Relaxed structures from a DFT study of interstitial Ni at the P core of the 30° Shockley partial in InP (F-43m)

They can include metastable forms and reference structures, such as a clean host or a free molecule. Learned potentials proposed many of the starting structures, and made any amorphous part.

The defect in the dipole's cell (In288NiP288), relaxed in r2SCAN:
577
Lattice="22.3452 -20.4671 0.9988 21.172 20.4671 -0.9253 0 0 16.707" pbc="T T T"
P 13.034 9.836 -0.384
In 29.922 10.669 -0.373
In 27.565 7.218 -0.261
In 13.056 7.274 -0.313
P 27.532 9.776 -0.268
In 15.463 10.658 -0.262
P 17.917 6.393 -0.21
P 25.159 6.369 -0.195
In 20.334 7.227 -0.183
P 20.301 9.784 -0.202
In 22.715 10.626 -0.206
P 15.48 13.215 -0.24
P 22.713 13.185 -0.169
In 25.12 14.033 -0.216
In 17.904 14.053 -0.169
P 22.822 2.962 -0.101
In 17.989 3.837 -0.134
In 25.229 3.813 -0.131
P 17.973 16.609 -0.077
P 25.145 16.592 -0.128
In 20.395 17.471 -0.06
In 15.749 0.442 0.014
In 22.936 0.407 0.027
P 13.357 -0.415 0.072
In 13.472 -2.973 0.219
In 27.997 -2.982 0.244
P 11.081 -3.836 0.322
P 30.536 -7.211 0.412
In 11.136 -6.394 0.4
P 32.981 -3.731 0.376
In 32.957 -6.308 0.497
P 8.736 -7.247 0.569
In 6.352 -2.97 0.717
In 35.423 -2.921 0.853
P 6.489 -0.43 1.007
In 4.156 0.489 0.975
P 42.985 -0.439 1.094
In 40.588 0.427 1.166
P 35.634 -0.392 1.285
P 4.464 3.022 1.296
In 6.915 3.867 1.481
In 35.942 3.885 1.516
P 6.949 6.421 1.513
P 35.986 6.437 1.545
P 33.539 3.119 1.684
In 9.387 7.241 1.672
In 31.159 7.286 1.683
P 31.14 9.834 1.692
In 11.811 10.695 1.688
P 11.929 2.987 1.805
P 14.273 6.412 1.795
P 28.777 6.38 1.819
P 16.672 9.801 1.836
In 26.322 10.617 1.827
In 28.836 3.819 1.887
In 14.34 3.857 1.89
P 21.538 6.37 1.912
In 16.697 7.244 1.869
In 23.95 7.215 1.894
P 23.915 9.771 1.879
In 19.092 10.639 1.885
P 19.102 13.197 1.921
P 26.31 13.173 1.86
In 21.517 14.046 1.929
P 31.27 -0.454 1.978
P 9.816 -0.439 2.028
P 19.195 2.973 1.972
P 26.436 2.963 1.96
In 21.608 3.814 1.979
P 21.573 16.605 2.022
In 23.982 17.478 1.983
P 24.17 -0.45 2.114
P 16.905 -0.421 2.144
In 19.317 0.42 2.118
In 26.572 0.409 2.076
In 12.159 0.459 2.16
P 19.553 -17.482 2.303
In 21.963 -16.624 2.268
P 19.585 -7.238 2.346
In 21.999 -6.398 2.346
P 14.659 -3.82 2.324
P 21.924 -3.843 2.26
In 17.066 -2.975 2.262
In 24.34 -3.001 2.277
In 33.517 0.654 2.33
P 22.025 -14.066 2.352
In 17.215 -13.191 2.396
In 24.439 -13.215 2.379
P 24.458 -10.656 2.396
P 17.212 -10.636 2.411
In 19.621 -9.794 2.378
P 26.862 -7.243 2.408
In 14.738 -6.379 2.398
P 29.235 -3.834 2.366
In 9.884 -2.969 2.417
In 31.656 -2.949 2.401
In 12.369 -9.775 2.51
In 26.873 -9.798 2.464
P 12.329 -7.213 2.5
In 29.283 -6.388 2.48
P 31.742 -10.656 2.597
P 34.172 -7.2 2.614
In 7.537 -6.444 2.683
P 7.54 -3.897 2.743
In 36.607 -6.387 2.837
P 36.666 -3.83 2.924
In 39.113 -3.002 3.019
P 3.004 -0.427 3.071
P 39.392 -0.455 3.239
In 0.611 0.432 3.155
In 7.719 0.43 3.17
In 36.998 0.376 3.351
P 8.113 2.954 3.568
P 37.119 2.96 3.568
In 34.783 7.28 3.639
In 10.584 3.74 3.825
In 32.394 3.979 3.796
P 10.595 6.326 3.778
P 32.36 6.506 3.772
P 13.015 9.798 3.793
In 29.937 10.629 3.799
In 13.013 7.225 3.863
In 27.566 7.22 3.909
P 27.533 9.774 3.903
In 15.442 10.643 3.914
P 15.461 13.206 3.936
P 15.548 2.976 4.003
P 30.048 2.961 3.96
In 17.97 3.819 4.047
In 25.224 3.809 4.041
P 17.903 6.376 3.968
P 25.161 6.365 3.978
In 20.322 7.217 3.994
P 20.293 9.774 3.974
In 22.707 10.619 3.971
P 22.71 13.178 4.007
In 17.887 14.044 4.011
In 25.118 14.027 3.963
P 25.158 16.588 4.048
In 30.127 0.383 4.106
P 22.821 2.959 4.073
P 17.948 16.602 4.113
In 20.368 17.465 4.12
P 27.736 -0.456 4.199
P 20.555 -0.442 4.199
In 15.671 0.424 4.228
In 22.958 0.405 4.189
P 18.295 -3.837 4.345
In 20.703 -2.994 4.336
P 13.246 -0.428 4.328
P 23.154 -17.477 4.359
In 18.339 -16.629 4.402
In 25.573 -16.611 4.383
In 20.816 -13.215 4.447
P 23.214 -7.253 4.444
In 18.371 -6.392 4.429
P 25.565 -3.855 4.387
In 13.461 -2.981 4.42
In 27.983 -2.997 4.428
P 18.407 -14.066 4.473
P 25.649 -14.054 4.477
P 20.825 -10.655 4.467
In 16.003 -9.791 4.501
In 23.24 -9.811 4.482
P 15.964 -7.237 4.471
In 25.633 -6.41 4.488
In 28.068 -13.194 4.585
P 13.601 -10.64 4.564
P 28.102 -10.636 4.567
P 30.538 -7.21 4.589
In 11.119 -6.368 4.598
P 11.049 -3.786 4.562
P 32.993 -3.723 4.55
In 30.528 -9.78 4.665
P 8.747 -7.291 4.743
In 32.958 -6.303 4.673
In 6.4 -3.054 4.88
In 35.46 -2.964 5.023
In 33.6 0.65 5.13
P 6.569 -0.5 5.179
In 4.196 0.435 5.186
P 42.91 -0.443 5.295
In 40.515 0.428 5.375
P 35.85 -0.467 5.481
P 4.441 2.983 5.473
In 6.869 3.851 5.615
In 35.966 3.896 5.669
P 6.939 6.402 5.681
P 35.988 6.445 5.717
In 9.376 7.222 5.833
P 33.579 3.102 5.856
In 31.155 7.266 5.882
P 31.146 9.803 5.872
In 11.802 10.683 5.86
P 11.847 2.889 5.976
In 28.824 3.814 6.027
P 14.238 6.361 5.97
P 28.768 6.371 5.99
In 16.666 7.214 6.04
P 16.652 9.775 6.008
In 26.314 10.589 6.002
P 26.295 13.141 6.037
P 19.197 2.966 6.144
P 26.426 2.956 6.132
In 14.279 3.795 6.058
P 21.534 6.362 6.085
In 23.946 7.201 6.066
P 23.905 9.755 6.054
In 19.075 10.618 6.058
P 19.09 13.177 6.093
In 21.504 14.029 6.101
P 31.474 -0.383 6.182
In 21.61 3.808 6.154
P 21.558 16.588 6.19
In 23.966 17.453 6.153
P 24.147 -0.458 6.297
P 16.951 -0.439 6.287
In 19.351 0.415 6.275
In 26.538 0.404 6.271
P 21.919 -3.848 6.438
In 17.092 -2.992 6.43
P 19.534 -17.48 6.486
In 21.947 -16.621 6.456
P 22.02 -14.063 6.536
P 19.58 -7.241 6.524
In 21.994 -6.403 6.524
P 14.699 -3.858 6.48
P 29.259 -3.815 6.54
In 24.333 -3.007 6.457
In 12.096 0.379 6.503
In 17.218 -13.189 6.569
In 24.438 -13.214 6.57
P 24.459 -10.655 6.58
P 17.207 -10.635 6.588
In 19.617 -9.797 6.555
P 12.366 -7.298 6.624
P 26.872 -7.25 6.591
In 14.756 -6.414 6.566
In 31.683 -2.905 6.576
In 12.386 -9.844 6.661
In 26.882 -9.813 6.655
In 29.291 -6.376 6.657
P 31.736 -10.673 6.769
P 34.164 -7.212 6.789
In 9.927 -3.16 6.785
In 7.534 -6.525 6.854
P 7.541 -3.991 6.922
In 36.597 -6.398 7.024
P 36.645 -3.841 7.13
In 39.082 -2.991 7.204
P 2.981 -0.453 7.247
In 0.597 0.428 7.314
In 7.718 0.448 7.251
P 39.313 -0.438 7.456
P 9.932 -0.708 7.611
In 36.922 0.461 7.603
P 8.119 2.945 7.694
P 37.112 3.015 7.76
In 34.774 7.262 7.822
P 10.588 6.332 7.947
In 10.584 3.755 8.002
In 32.376 3.887 7.95
P 32.364 6.44 7.95
In 13.01 7.222 8.038
P 13.011 9.793 7.967
In 29.926 10.573 7.975
P 30.007 2.99 8.128
P 17.899 6.376 8.138
In 27.558 7.187 8.088
P 27.52 9.739 8.079
P 20.283 9.765 8.148
In 15.44 10.631 8.09
In 22.697 10.601 8.146
P 15.463 13.191 8.111
In 25.098 13.984 8.139
In 30.176 0.444 8.212
P 15.552 2.968 8.165
In 17.97 3.823 8.213
In 25.228 3.8 8.22
P 25.151 6.352 8.155
In 20.319 7.21 8.167
P 22.688 13.156 8.182
In 17.885 14.036 8.182
P 25.105 16.537 8.224
P 27.78 -0.442 8.347
P 22.822 2.953 8.25
P 17.948 16.593 8.276
In 20.366 17.456 8.291
P 20.549 -0.445 8.382
In 15.809 0.428 8.389
In 22.951 0.401 8.376
P 23.153 -17.484 8.539
P 18.296 -3.843 8.53
In 20.703 -2.997 8.516
P 13.453 -0.487 8.48
In 18.345 -16.616 8.59
In 25.58 -16.636 8.571
In 20.813 -13.209 8.628
P 20.824 -10.649 8.646
P 23.216 -7.249 8.622
In 18.366 -6.399 8.611
P 25.573 -3.849 8.562
In 13.531 -3.048 8.592
In 27.993 -2.985 8.597
P 18.403 -14.055 8.654
P 25.654 -14.078 8.661
In 15.992 -9.804 8.684
In 23.24 -9.807 8.662
P 15.96 -7.248 8.659
In 25.635 -6.406 8.662
P 11.224 -4.102 8.724
P 32.977 -3.738 8.729
In 28.088 -13.259 8.791
P 13.587 -10.652 8.758
P 28.107 -10.686 8.755
In 30.522 -9.797 8.838
P 30.531 -7.225 8.764
In 11.185 -6.614 8.768
In 32.951 -6.316 8.849
P 8.758 -7.365 8.906
In 6.336 -3.122 8.998
In 35.418 -2.923 9.206
P 6.416 -0.566 9.153
In 4.104 0.4 9.404
P 42.928 -0.453 9.463
In 40.545 0.43 9.527
P 35.629 -0.392 9.635
P 4.441 2.939 9.67
In 6.908 3.682 9.822
P 9.766 -0.712 9.866
In 35.937 3.887 9.874
P 6.966 6.281 9.888
P 35.977 6.439 9.907
P 33.533 3.12 10.042
In 9.374 7.211 10.011
In 31.156 7.262 10.047
In 11.801 10.682 10.034
P 11.875 2.932 10.137
P 14.254 6.376 10.14
P 31.139 9.805 10.066
In 14.306 3.811 10.224
In 28.834 3.809 10.242
P 28.771 6.367 10.175
In 16.679 7.221 10.217
In 23.944 7.196 10.244
P 23.901 9.748 10.229
P 16.657 9.78 10.187
In 19.078 10.62 10.236
In 26.311 10.575 10.175
P 26.299 13.122 10.205
P 31.266 -0.456 10.333
P 19.196 2.968 10.315
P 26.434 2.957 10.315
In 21.608 3.809 10.327
P 21.532 6.361 10.26
P 19.083 13.178 10.272
In 21.497 14.02 10.278
In 23.946 17.425 10.333
In 12.078 0.382 10.442
In 26.573 0.404 10.431
P 21.538 16.579 10.37
P 24.172 -0.451 10.472
P 16.978 -0.44 10.491
In 19.368 0.419 10.471
In 21.954 -16.622 10.637
P 21.924 -3.844 10.617
In 17.104 -2.994 10.621
In 24.339 -3.001 10.632
P 19.543 -17.48 10.665
P 22.019 -14.064 10.713
In 24.438 -13.224 10.746
In 19.613 -9.796 10.734
P 19.581 -7.24 10.704
In 21.994 -6.399 10.7
P 14.714 -3.863 10.696
P 29.231 -3.841 10.719
In 9.956 -3.172 10.703
In 33.513 0.654 10.688
In 17.208 -13.192 10.752
P 24.456 -10.664 10.756
P 17.204 -10.637 10.77
In 26.88 -9.825 10.825
P 26.861 -7.264 10.765
In 14.761 -6.418 10.759
In 29.278 -6.396 10.832
In 31.651 -2.952 10.753
Ni 7.737 -0.788 10.814
P 31.732 -10.681 10.944
In 12.389 -9.862 10.879
P 12.379 -7.322 10.882
P 34.164 -7.212 10.964
In 7.55 -6.568 11.002
P 7.569 -4.045 11.014
In 36.599 -6.394 11.187
P 36.657 -3.836 11.277
In 39.103 -3.007 11.375
P 2.917 -0.479 11.453
In 0.547 0.433 11.513
P 39.373 -0.459 11.605
In 36.982 0.376 11.71
P 37.111 2.96 11.927
P 8.288 3.062 12.027
In 34.782 7.273 12.014
P 10.643 6.419 12.128
P 32.357 6.506 12.143
P 13.033 9.834 12.143
In 10.74 3.873 12.215
In 32.391 3.978 12.158
In 13.062 7.275 12.212
In 29.931 10.628 12.17
P 15.554 2.983 12.34
P 30.046 2.96 12.319
P 17.904 6.376 12.316
P 25.159 6.363 12.333
In 20.322 7.21 12.345
In 27.565 7.215 12.266
P 20.286 9.765 12.326
P 27.529 9.768 12.26
In 22.699 10.597 12.323
In 15.459 10.662 12.266
P 15.466 13.219 12.289
In 25.096 13.966 12.306
P 22.82 2.96 12.425
In 17.977 3.821 12.388
In 25.224 3.808 12.396
P 22.687 13.15 12.356
In 17.891 14.048 12.366
P 25.111 16.514 12.385
P 6.405 -0.734 12.501
In 15.712 0.433 12.521
In 30.125 0.382 12.462
P 17.947 16.604 12.467
In 20.366 17.461 12.477
P 27.733 -0.457 12.557
P 13.302 -0.439 12.556
P 20.567 -0.44 12.569
In 22.967 0.408 12.551
P 23.166 -17.484 12.721
P 25.564 -3.853 12.741
P 18.306 -3.838 12.719
In 20.712 -2.992 12.698
In 8.535 0.685 12.736
In 18.33 -16.627 12.76
In 25.601 -16.635 12.758
P 18.399 -14.064 12.83
P 25.658 -14.078 12.839
In 20.807 -13.212 12.804
P 20.819 -10.652 12.823
In 23.234 -9.806 12.833
P 15.97 -7.242 12.848
P 23.211 -7.249 12.798
In 18.374 -6.393 12.794
In 25.631 -6.408 12.835
In 13.483 -2.994 12.755
In 27.983 -2.998 12.782
In 28.095 -13.263 12.946
P 28.112 -10.689 12.921
In 16.002 -9.795 12.868
P 30.535 -7.221 12.939
In 11.137 -6.443 12.936
P 11.101 -3.883 12.857
P 32.99 -3.726 12.902
P 13.602 -10.649 12.964
In 30.526 -9.792 13.013
In 32.955 -6.307 13.024
P 8.739 -7.29 13.12
In 6.353 -3.202 13.106
In 35.457 -2.966 13.378
In 4.269 0.435 13.455
In 33.597 0.648 13.487
P 42.893 -0.447 13.663
In 40.503 0.429 13.737
P 35.845 -0.47 13.842
P 4.536 2.965 13.833
In 35.963 3.895 14.031
In 6.976 3.821 14.099
P 6.975 6.382 14.075
P 35.989 6.444 14.087
P 33.578 3.099 14.215
In 9.403 7.249 14.2
In 31.153 7.289 14.248
In 11.813 10.699 14.214
P 11.947 3.004 14.349
P 14.282 6.419 14.323
P 31.141 9.833 14.251
In 28.824 3.823 14.385
In 14.364 3.864 14.42
P 21.541 6.37 14.439
P 28.77 6.382 14.35
In 16.705 7.248 14.396
In 23.953 7.212 14.422
P 16.674 9.804 14.362
P 23.916 9.768 14.409
In 19.095 10.637 14.414
In 26.326 10.611 14.358
P 19.105 13.194 14.447
P 26.308 13.167 14.39
P 31.472 -0.383 14.537
P 19.198 2.975 14.495
P 26.427 2.962 14.489
In 21.612 3.814 14.507
In 21.519 14.04 14.455
P 21.579 16.6 14.541
In 23.993 17.456 14.498
P 9.835 -0.455 14.571
P 16.927 -0.423 14.631
In 19.335 0.422 14.63
In 26.538 0.409 14.63
P 24.147 -0.452 14.661
In 12.204 0.473 14.666
P 19.534 -17.48 14.837
In 21.947 -16.621 14.807
P 14.683 -3.832 14.849
P 21.921 -3.843 14.802
In 17.082 -2.976 14.788
In 24.335 -3.002 14.813
P 22.019 -14.063 14.886
In 17.217 -13.187 14.929
In 24.434 -13.207 14.913
P 24.459 -10.649 14.925
In 19.618 -9.792 14.914
P 19.583 -7.237 14.887
P 26.873 -7.246 14.934
In 14.748 -6.39 14.927
In 21.995 -6.397 14.881
P 29.261 -3.815 14.893
In 9.874 -3.028 14.919
In 31.683 -2.905 14.93
P 17.21 -10.632 14.953
In 12.378 -9.802 15.046
In 26.883 -9.808 14.985
P 12.349 -7.248 15.025
In 29.294 -6.376 15.007
P 31.743 -10.652 15.124
P 34.169 -7.198 15.142
In 7.524 -6.415 15.207
P 7.495 -3.844 15.264
In 36.604 -6.39 15.379
P 36.652 -3.835 15.484
P 3.068 -0.445 15.54
In 39.09 -2.989 15.563
In 0.658 0.428 15.634
P 39.318 -0.439 15.822
In 36.927 0.457 15.96
P 37.116 3.01 16.113
P 8.265 2.971 16.21
In 34.773 7.283 16.184
In 32.377 3.894 16.305
P 10.637 6.411 16.313
P 32.369 6.448 16.304
In 10.681 3.856 16.392
P 15.575 2.995 16.533
P 30.009 2.995 16.483
In 8.586 0.437 16.579
In 30.178 0.448 16.566
P 20.527 -0.436 16.744
P 27.784 -0.439 16.702
P 23.178 -17.482 16.876
In 18.347 -16.617 16.942
In 25.602 -16.621 16.901
P 18.282 -3.828 16.89
P 25.577 -3.845 16.914
In 20.693 -2.988 16.874
P 18.408 -14.057 17.007
P 25.658 -14.06 16.994
In 20.816 -13.207 16.979
P 20.83 -10.649 16.998
In 15.993 -9.786 17.042
In 23.243 -9.802 17.01
P 15.953 -7.228 17.018
P 23.22 -7.245 16.973
In 18.362 -6.386 16.968
In 25.639 -6.401 17.008
In 28.075 -13.194 17.121
P 13.586 -10.627 17.128
P 28.105 -10.637 17.094
In 30.531 -9.78 17.195
